Calculated properties

Sc2Cr3O12 (Fmm2, orthorhombic) | r2SCAN+rVV10 | decomposition energy (negative if stable) 36 meV atom⁻¹
HoIrSb (P-62m, hexagonal) | r2SCAN meta-GGA | decomposition energy (negative if stable) 25 meV atom⁻¹ | N(EF) 0.51 per eV per atom
Mg5Zn2As2Te4 (P-3m1, trigonal) | r2SCAN+rVV10 | decomposition energy (negative if stable) 20 meV atom⁻¹
BaTiO3 (C222_1, orthorhombic) | r2SCAN meta-GGA | decomposition energy (negative if stable) 29 meV atom⁻¹
NiAl2GeO6 (R3) | r2SCAN+U | decomposition energy (negative if stable) 42 meV atom⁻¹
CsRb2VSe3S (Pnma) | r2SCAN+rVV10 | decomposition energy (negative if stable) 9 meV atom⁻¹ | E_coh 3.65 eV atom⁻¹
Pt19Ag6Au5B4 (Pm, monoclinic) | r2SCAN meta-GGA | decomposition energy (negative if stable) 41 meV atom⁻¹ | N(EF) 0.35 per eV per atom
MoPoO5 (P-1) | r2SCAN meta-GGA | decomposition energy (negative if stable) 2 meV atom⁻¹
Sc6Al4B9 (P-3m1) | r2SCAN meta-GGA | decomposition energy (negative if stable) 117 meV atom⁻¹ | N(EF) 0.35 per eV per atom
Pd2PtCu4 (R-3m) | r2SCAN meta-GGA | decomposition energy (negative if stable) 47 meV atom⁻¹ | E_coh 4.30 eV atom⁻¹ | N(EF) 0.42 per eV per atom
RbHfAsS (P2_1/m, monoclinic) | r2SCAN meta-GGA | decomposition energy (negative if stable) 30 meV atom⁻¹
Os2HfSn (Fm-3m, cubic) | r2SCAN+rVV10 (remark: with spin-orbit coupling) | decomposition energy (negative if stable) 62 meV atom⁻¹